{"formula": "Al2Ru", "sg": "I4/mmm", "case": "Mg(Ru), 1 in 9", "xc": "r²SCAN", "theoretical gap between filled and empty levels [eV]": 0.023}
{"formula": "Pd2CaPAs(100) surface", "sg": "I4mm", "case": "8.4 Å film", "xc": "HSE", "work function [eV]": 4.11}
{"formula": "CrPd12Bi3", "sg": "P4/mmm", "xc": "BEEF-vdW", "density of states within about 0.4 eV of the Fermi level [states/eV per atom]": 0.641, "spin polarisation near the Fermi level [%]": 32.63, "largest spin moment on one atom [μB]": 3.459}
{"formula": "A15 Nb3Sn", "sg": "Pm-3n", "case": "Ta substituting for Nb, 1 in 24", "xc": "GGA-PBEsol", "remark": "doubtful: the cells may differ in a second way, such as a distortion that only some of them made, so their differences needn't come from the stated change", "substitution energy [eV]": 0.14}
{"formula": "Sn2InNi3", "sg": "P6/mmm", "case": "Pb(In), 1 in 6", "xc": "GGA-PBEsol", "density of states within about 0.4 eV of the Fermi level [states/eV per atom]": 0.461}
{"formula": "Ni2Si", "sg": "P4/nmm", "case": "(100) surface, 5.1 Å film", "xc": "HSE03", "remark": "doubtful: it includes the strain energy of another functional's geometry", "surface energy [J/m²]": 1.97}
{"formula": "K2HOCl", "sg": "P21/m", "case": "(100) surface, 12.1 Å film", "xc": "SevenNet-0 (machine-learned potential)", "surface energy [J/m²]": 0.18}
{"formula": "Rh4TiCa2As3", "sg": "P-4m2", "case": "P(As) (4-fold site), 1 in 9", "xc": "r²SCAN", "lattice constant a [Å]": 4.041, "lattice constant c [Å]": 10.74, "mean distance from the doped site to its 4 nearest neighbours [Å]": 2.431, "change in volume per atom [%]": -0.733}
{"formula": "Al3Zn2LiNi3Sc3", "sg": "Imm2", "xc": "GGA-PBEsol", "energy of formation [eV per atom]": -0.49}
{"formula": "LaSeO", "sg": "Cmce", "xc": "GGA-PBEsol", "mean electron mass [electron masses]": 0.46}
{"formula": "AuHfN(11-20) surface", "sg": "R-3m", "case": "10.5 Å film", "xc": "vdW-DF-C09", "remark": "doubtful: it includes the strain energy of another functional's geometry", "surface energy [J/m²]": 1.87}
{"formula": "InB4P5", "sg": "Cm", "case": "neutral v(P) (next to 3 B), 30-atom cell", "xc": "HSE", "density of states within about 0.4 eV of the Fermi level [states/eV per atom]": 0.096}
{"formula": "Zn2CuRu", "sg": "R-3m", "xc": "GGA-PBEsol", "remark": "doubtful", "density of states within about 0.2 eV of the Fermi level [states/eV per atom]": 0.481}
{"formula": "tetragonal diplatinum silicide", "case": "Mg(Si), 1 in 8", "xc": "r2SCAN+SOC", "remark": "doubtful", "density of states within about 0.4 eV of the Fermi level [states/eV per atom]": 0.286}
{"formula": "cotunnite-type europium dichloride(010) surface", "case": "8.8 Å film", "xc": "r²SCAN", "theoretical band gap [eV]": 1.58}
{"formula": "Cu3RhMg4", "sg": "P4/mmm", "case": "neutral Mg(Cu) (site 3 of 3), 32-atom cell", "xc": "r²SCAN", "mean outward shift of the defect site's first shell of neighbours [Å]": 0.109, "largest shift of a host atom [Å]": 0.109}
{"formula": "UV2O6", "sg": "P-31m", "case": "Nb substituting for V, 25% Nb", "xc": "LDA+U", "remark": "doubtful", "density of states within about 0.4 eV of the Fermi level [states/eV per atom]": 0.433, "spin polarisation near the Fermi level [%]": 82.03}
{"formula": "Nb3WSeTe7", "sg": "Cm", "case": "As substituting for Se, 1 in 4", "xc": "rVV10", "remark": "doubtful: the cells may differ in a second way, such as a distortion that only some of them made, so their differences needn't come from the stated change", "substitution energy [eV]": 0.92}
{"formula": "HgCdRbCsSb2", "sg": "P3m1", "case": "neutral v(Cd), 24-atom cell", "xc": "r²SCAN", "mean outward shift of the defect site's first shell of neighbours [Å]": -0.009, "largest shift of a host atom [Å]": 0.105}
{"formula": "Ni6Pt2Ge3Si5", "sg": "Pm", "case": "neutral v(Ni) (site 4 of 6), 32-atom cell", "xc": "HSE", "density of states within about 0.4 eV of the Fermi level [states/eV per atom]": 0.246}
{"formula": "BiAgMg", "case": "slab cut parallel to the (110) plane, about 12 Å thick, with Cu for the outermost Ag", "xc": "GGA-PBEsol", "theoretical band gap [eV]": 0.00}
{"formula": "In3AgCu2Mg6Ba3", "sg": "Fmm2", "xc": "PET-OMAD-S (machine-learned potential)", "remark": "doubtful: it relaxed to a cell whose proportions differ from the given one's by over 8%", "bulk modulus [GPa]": 36}
{"formula": "SnZr4Se5Te5", "sg": "P3m1", "case": "neutral v(Se) (site 1 of 5), 45-atom cell", "xc": "rVV10", "density of states within about 0.4 eV of the Fermi level [states/eV per atom]": 0.433}
{"formula": "NbTaAsP", "sg": "Pc", "case": "neutral Nb(Ta) (site 2 of 2), 32-atom cell, from the pure elements", "xc": "OFR2", "remark": "doubtful: it includes the strain energy of another functional's geometry", "defect formation energy [eV]": -0.27}